[HISS+SOC] CSi3 (P3m1, #156): computed bandgap energy = 0.00 eV
[HSE06+D3] GaCl2I (P-1, #2), pressure: 2 GPa: length of lattice vector a = 6.533 Å, unit-cell parameter b = 6.387 Å, c-axis length = 7.031 Å, mass per unit volume = 3.859 g/cm³, average distance from each atom to its closest neighbor = 2.245 Å, shortest Ga–X distance (X in the first shell) = 2.125 Å
[mBEEF] CaLaRu2Sn2 (P4mm, #99), +4.5% biaxial strain parallel to (001): cell volume per atom = 25.9 Å³/atom
[PBEsol] Cd4SnGeO8 (C2/m), +1.5% biaxial strain in the (010) plane: elastic strain energy = 3.620 meV/atom, mean in-plane normal stress in the tension-positive convention = 2.927 GPa
[MACE-MPA-0 (machine-learned potential)] BaAgAu2Zn (I-4m2): softest optical mode frequency at q = 0 (negative if unstable) = 39.14 cm^-1
[PBEsol] WMoRu4Rh2 (Amm2, #38): electrical resistivity at 300 K = 12.6 micro-ohm cm
[PBEsol] Cs2Li4Br5Cl (I-42m): static εr = 6.0
[PBEsol] Ti2MoAl (P4/mmm, #123): softest optical mode frequency at q = 0 (negative if unstable) = 174.0 cm^-1, phonon-limited in-plane resistivity ρab at 300 K = 22.70 micro-ohm cm, phonon-induced electrical resistivity in the c direction at 300 K = 39.14 micro-ohm cm, electron-phonon coupling parameter = 0.456, electron mean free path at 300 K = 5.122 nm
[r2SCAN] GaAl4N3As2 (R3m): E_form = -0.80 eV atom⁻¹
[r2SCAN+D3(BJ)-ATM] LiNbO3-type zinc metatitanate, ε = -4.5% along [0001], all other strain components zero: computed bandgap energy = 3.30 eV; vs expt.: unstrained ZnTiO3 (R-3): band gap 3.1 eV
[PET-OMAD-S (machine-learned potential)] Al5P4As (Imm2, #44): Debye temperature from elastic wave velocities = 474.3 K
[r2SCAN] FrKCl2 (R-3m, #166): cell volume per atom = 37.9 Å³/atom
[MS-PBEl] BaPt4Ga (F-43m, #216): E_form = -0.44 eV atom⁻¹
[SevenNet-l3i5 (machine-learned potential)] Sr2CaInN3 (P4/mmm, #123): softest optical mode frequency at q = 0 (negative if unstable) = 43.71 cm^-1
[r2SCAN] InAlPAs (R3m, #160), +1% biaxial strain parallel to (0001): elastic strain energy = 2.324 meV/atom, mean in-plane normal stress in the tension-positive convention = 1.536 GPa
[r2SCAN] Zr6Ta3IrRh2 (Cmmm, #65): E_form = -0.41 eV atom⁻¹